DFT results

## wurtzite AlN, interstitial O atom (O_i), charge -2, C3v symmetry, atom: the defect's O, with 3 Al as neighbours
DFT-r2SCAN results
highest single-atom vibrational wavenumber with all other atoms frozen: 683 cm^-1
ν̃_E (intermediate-stiffness axis, all other atoms fixed): 673 cm^-1
single-atom vibrational frequency in the softest direction with all other atoms frozen: 518 cm^-1

## orthorhombic YVB4 (space group Pbam), r²SCAN geometry, c < a < b setting
PBEsol + Boltzmann transport with a constant mean free path results
remark: the same calculation in r2SCAN missed its lab check; so anisotropic that a polycrystal's value can lie far from the mean
Hall carrier concentration nH at 295 K (from the magnitude of the mean RH): 1.02 ×10²² cm⁻³
Hall mobility per nm of mean free path at 295 K: 1.48 cm²/Vs

## O dangling bond (backed by two Hf) with F in place of the O near the interface of amorphous HfO2 on monolayer WSe2, at a depth of 1.5 Å in amorphous HfO2 from interface 1
HSE06+D3(BJ) results
remark: one site in one model; not checked against measurements
passivation reaction energy (negative if exothermic) exchanging atoms with F2 molecules and O2 molecules (Fermi level at mid-gap of monolayer WSe2): -1.41 eV

## the aqueous cleavage of the Ti-O bond of Ti(OH)3-OTi(OH)3 (a cluster model of TiO2) by NH3, 3 further explicit waters, etchant at 1 mol/L, an alternative to the lowest path found, a path on which the metal first binds the new group
LC-ωPBE-D3(BJ)/SMD//B3LYP-D4 results
remark: this method missed its lab check; the metal has fewer neighbors than in many solids, so may react far more easily than its film; the metal may hold too few waters; ωB97M-V's barriers on metals are below measured ones; forms with a further bridge, which can be much lower, were left out
Gibbs free energy barrier at 25 °C (largest rise from the reactants or any preceding minimum): 60.6 kJ mol⁻¹

## Σ19 (532)[-111] symmetric tilt grain boundary in CsCl-type RhAl
DFT-PBEsol results
remark: not checked against measurements
interfacial work of separation: 3.41 J/m²

## normal As-As bond close to the interface between Al2O3 and the As-terminated In0.5Ga0.5As(001) surface, 1.2 Å into the In0.5Ga0.5As from interface 2, the lower As-terminated (001) face of In0.5Ga0.5As against Al2O3, total charge 0, reaction: As-As + H2 → As-H + H-As
DFT-HSE06 results
remark: one path at one site in one model; not checked against measurements
ΔE_rxn: -0.08 eV

## polar Pca2₁ orthorhombic ZrO2, (001) film, biaxial strain ε = +3%, uniform switching, spacer layer becoming polar and polar layer becoming spacer
r²SCAN+rVV10 results
remark: this method missed its lab check; the path passes a structure below both polar states; real films switch at far lower fields
intrinsic coercive field from max. dE/dP along the path, forward switching: 28.9 MV/cm
backward-switching intrinsic Ec, from the steepest gradient of the energy–polarization path: 28.2 MV/cm

## cyclo[CH2CH2CHCHCH]* on Ni-terminated δ-Ni2Si(100) (b < a < c setting)
r²SCAN+rVV10//rev-vdW-DF2 results
remark: the same calculation in rev-vdW-DF2 missed its lab check
formation energy with CH4(g) and H2(g) as reference states: 4.40 eV

## loss of one Br atom from adsorbed WBr5 to the surface, forming WBr4* and Br*, on Si-terminated WSi2(112) in the tetragonal phase
harmonic transition-state theory on rev-vdW-DF2 results
remark: this method missed its lab check on barriers; the surface itself rearranges; the barrier may be too low, as DFT didn't follow the whole path
log10 of the reverse rate constant in s⁻¹ at 300 °C, per site at unit coverages: 5.3

## SiPh(OMe)3 adsorbed on bare α-MoO3(010), associative (non-dissociative) adsorption at 0.77 nm⁻²
r²SCAN+rVV10 results
min. nonbonded d(H···O), H in adsorbate, O in surface: 2.49 Å

## conversion of adsorbed CCHCH(O)CH2CC and adsorbed oxygen into adsorbed CCCH2CH(O)CC and adsorbed OH on W(110)
RPBE//rev-vdW-DF2 results
E_act vs. separately adsorbed reactants: 1.91 eV

## intermediate state in Si-C bond cleavage by F⁻(aq) in SiCN modeled as the cluster Si(NH2)3-CH2SiH3, 3 further explicit waters, etchant at 1 mol/L, associative path; at this point: adduct
B3LYP-D4/C-PCM results
Si–C(leaving group) distance: 1.907 Å
new-bond length d(Si–F): 1.807 Å
angle between the newly bound group and the leaving group at the reaction center: 90 degrees

## diamond-cubic Ge, Ge self-interstitial (Ge_i), at the measured lattice, charge +1, spin 1/2, about Cs symmetry, nucleus: Ge with 6 Ge at 2.47 to 2.88 Å, part of the defect, 2.49 Å from the atom with the most spin
DD-PBE0 on HSE06 geometries results
remark: this charge is never the stable one; the isotropic part lacks core polarization
⁷³Ge Fermi contact hyperfine interaction: 1.94 MHz
anisotropic ⁷³Ge hyperfine coupling constant b (A∥ = a + 2b): -4.05 MHz

## HfO2 (space group Pca21), interstitial H, in the lowest form on its migration path
DFT-HSE06 results
remark: not checked against measurements
min eig(Pij), elastic dipole tensor, q = -1, EF − E_VBM = 0 (positive for expansion): -1.0 eV
intermediate principal value of the force dipole tensor (elastic dipole, positive for dilation of the crystal) in the -1 charge state, EF at the valence band top: 6.5 eV
largest eigenvalue of the defect force-dipole tensor at charge -1, with the Fermi level at the valence band edge (positive when the defect expands the lattice): 8.8 eV

## bare CoSi2(111), ending in a Si-Co-Si trilayer, surface Co atom (bonded to 7 Si, and to C of the adsorbate; 0.2 Å below the adsorbate-free surface's top heavy atom; one of 2 alike) beside reacted Co2(CO)8 (split into 2 × C4CoO4 (on Co and Si)), coverage 0.91 per nm²
PBEsol ΔSCF on r²SCAN+rVV10 geometries results
remark: its lab check passed, but had no case like this; its calibration, in a metal, may not carry over; other products may be lower
binding energy Eb of the cobalt 2p3/2 level with respect to the Fermi energy after calibration to one experimental line: 778.91 eV

## Ca,Nb-codoped polar orthorhombic Hf0.5Zr0.5O2 (Pca2₁) with 6.25% Ca and 12.5% Nb on the cation sites, cell relaxed to zero stress, single Hf13Zr13Nb4Ca2O64 SQS, all units switched together through Pbcm, oxygen penetrating the cation planes
DFT (LDA) results
remark: the same calculation in r2SCAN+rVV10 missed its lab check; real films switch at far lower fields
intrinsic coercive field from max. dE/dP along the path, forward switching: 17.5 MV/cm
backward-switching intrinsic Ec, from the steepest gradient of the energy–polarization path: 20.7 MV/cm

## Al on Pt's site in a stack of monoclinic HfO2(010) between Pt(111) electrodes, electrode plane in contact with the oxide, interface 1, first shell of 1 O + 9 Pt, defect coverage 9.4×10¹³ cm⁻²
DFT-HSE06 results
remark: one site in one model; run without spin
Q_Bader(Al): 2.25 e

## SiH3 adsorbate on Ru(0001)
rev-vdW-DF2 results
nearest surface Ru distance from adsorbate Si: 2.35 Å
nearest surface Ru distance from adsorbate H: 1.69 Å
longest Si-H bond length in the adsorbate: 1.88 Å

## isolated neutral Sc–Zn diatomic system, zero of energy at infinitely separated atoms, lowest electronic state obtained
scalar-relativistic PBE0 results
remark: not checked against measurements
interatomic potential at 1.1 Å: 56.73 eV
interatomic potential at 1.2 Å: 37.59 eV
interatomic potential at 1.3 Å: 25.41 eV
interatomic potential at 1.4 Å: 17.52 eV
interatomic potential at 1.5 Å: 12.18 eV
interatomic potential at 1.6 Å: 8.543 eV

## the product complex of the gas-phase reaction Si(CH3)2(N(CH3)2)2 + Si(OCH3)(OSiH3)3 → Si(CH3)2(OCH3)(N(CH3)2) + Si(OSiH3)3(N(CH3)2), singlet; second reactant: a molecular model of a methoxy group; surface modeled: silica
PBE0-D3(BJ)//ωB97X-D3(BJ) results
remark: not checked against measurements
H(298 K) − ΣH(free reactants, 298 K): -33.0 kJ mol⁻¹

## interstitial Al atom in a-SiOₓ (x = 1.75), ground-state site in each structural model, averaged over models
r²SCAN+rVV10 on r²SCAN geometries results
remark: not checked against measurements; the glass is a bond-switching model
(3+/+) thermodynamic transition level above the valence band edge: 0.19 eV
(+/0) thermodynamic transition level above the valence band edge: 2.86 eV

## amorphous In-Ga oxide (In:Ga = 1:2), O atom (of a hydroxyl; neighbours In at 2.10 Å (which has 5 O), In at 2.15 Å (6 O); H at 0.979 Å; 0.98 Å from the defect) at interstitial H (charge -1; as a hydroxyl; nearest metals Ga at 2.5 Å, In at 2.6 Å, Ga at 2.7 Å, In at 2.7 Å and In at 3.5 Å)
r²SCAN ΔSCF results
remark: a learned potential made the glass; metals trap two of the electrons, and in HSE06 such forms are almost never as stable as charge +1; includes a lasting rearrangement of the glass; without the cell's charged background, about 0.2 eV higher per unit of positive charge
ΔBE(O 1s) relative to the O mean in the defect-free film: 0.39 eV

## bare Mo(110), reaction Ru(tmm)(CO)3 → C7H5O3Ru* + H* (by C-H scission; Ru(tmm)(CO)3 = tricarbonyl(trimethylenemethane)ruthenium) at a full inhibitor layer of acetylacetone (enol) (bound by Hacac → C5H7O2* + ½ H2; 3.3 per nm²), 1.54 nm² cell, gas at 10 Pa
transition-state theory on rev-vdW-DF2//r²SCAN+rVV10 results
remark: not checked against measurements; assumes that the H is carried off; with estimated vibrations
log10 of the site-normalized net reaction rate in s⁻¹ at 150 °C, with competing channels neglected: -32.3
log10 of the site-normalized net reaction rate in s⁻¹ at 250 °C, with competing channels neglected: -26.7
log10 of the site-normalized net reaction rate in s⁻¹ at 350 °C, with competing channels neglected: -22.9

## SrTiO3 (perovskite), (110) film clamped to the lattice of SrIrO3, space group Cc, pseudocubic axes a ≤ b
PBEsol on r²SCAN+rVV10 geometries results
remark: this method missed its lab check; its symmetry isn't settled
electronic dielectric constant along a: 6.21
b-axis optical permittivity: 6.21
optical dielectric constant along the c axis: 5.92

## gas-phase dissociative electron attachment e⁻ + Cu(OH)(dmap) → Cu(dmap)⁻ + OH, dmap: 1-dimethylamino-2-propoxo
PBE0-D3(BJ)//ωB97X-D3(BJ) results
remark: not checked against measurements
thermodynamic threshold (T = 0 K): 2.86 eV

## amorphous InGaZnO4 of low density (4.75 g/cm³), Ga atom (neighbours O at 1.82, 1.82 and 1.91 Å; H at 1.58 Å; nearest metal Zn at 2.96 Å; 1.58 Å from the defect) at an O vacancy holding one H (charge +1; as H on metal; the missing O was bonded to 1 In, 2 Ga and 1 Zn; nearest metals Ga at 1.9 Å, Ga at 2.2 Å, In at 2.3 Å, Zn at 2.5 Å and Ga at 3.0 Å)
r²SCAN ΔSCF results
remark: not checked against measurements; a learned potential made the glass; without the cell's charged background, about 0.2 eV higher per unit of positive charge
ΔBE(Ga 2p) relative to the Ga mean in the defect-free film: 0.18 eV

## loss of I⁻ from SiI3 on gas-phase electron attachment to leave neutral SiI2
B2GP-PLYP-D3(BJ)//ωB97X-D3(BJ) results
remark: not checked against measurements
thermodynamic threshold (T = 0 K): -1.29 eV

## TiO2:Al,Cl (rutile, 2 Al_Ti + 2 Cl_O in 8 f.u.), lowest in energy of the arrangements tried, relaxed to σij = 0, Cm space group, indexed on the ideal rutile cell with a ≤ b
DFT-PBEsol results
remark: the same calculation in r2SCAN+rVV10 missed its lab check; the cell is polar, so this may be a frozen ferroelectric's response; undoped rutile TiO2 comes out much too soft
soft-mode wavenumber along a: 270 cm^-1
polar soft-mode frequency ωSM along b: 270 cm^-1
c-axis soft-mode frequency: 161 cm^-1
ratio of the soft-mode dielectric strength to the ionic permittivity along a: 0.14
relative contribution of the soft mode to the lattice dielectric constant along b: 0.14
Δε_soft/ε_ion along c: 0.22

## [RuO(NH3)(H2O)4]²⁺ in aqueous solution, six-coordinate octahedral, total spin 1
ωB97M-V/SMD//B3LYP-D4 with no outer waters results
intrinsic atomic orbital (IAO) charge of the Ru atom: 1.42 e
intrinsic atomic orbital charge on the ammonia ligand: 0.35 e
IAO charge on the oxo ligand: -0.56 e
mean q_IAO per H₂O ligand: 0.20 e
maximum hydrogen IAO charge: 0.451 e
Ru spin population: 1.14

## SiO2(101) surface (α-cristobalite) bearing 4.9 OH/nm² as single silanols, reaction O-H* + RuCp2 → O-Ru(C5H5)* + CpH (first ligand exchange), surface supercell of 1.63 nm²
transition-state theory on r²SCAN+rVV10 results
remark: this method missed its lab check on barriers; the products lie above the transition state
log10 of the rate constant in s⁻¹ from the adsorbed state at 100 °C: -11.8
log10 of the rate constant in s⁻¹ from the adsorbed state at 200 °C: -6.7
log10 of the rate constant in s⁻¹ from the adsorbed state at 300 °C: -3.3
log10 of the rate constant in s⁻¹ from the adsorbed state at 400 °C: -1.0

## threefold-coordinated Ge atom with one dangling bond and three Ge neighbours, near the interface between HfO2 and Ge(001), depth 0.6 Å in the Ge, lower (001) face against HfO2, interface 2
DFT-HSE06 results
remark: one site in one model; one charge is only metastable; this method failed its lab check on Si and SiC
+1/0 trap level above the germanium valence band edge: -0.29 eV
0/-1 trap level above the germanium valence band edge: -0.04 eV

## MgCl2 in its bulk form (space group R-3m), etch reaction MgCl2(s) + 2 Hhfac(g) → Mg(hfac)2(g) + 2 HCl(g)
RPBE//r²SCAN+rVV10 results
remark: only r2SCAN+rVV10 has a lab check's verdict
total reaction energy per atom removed: 0.38 eV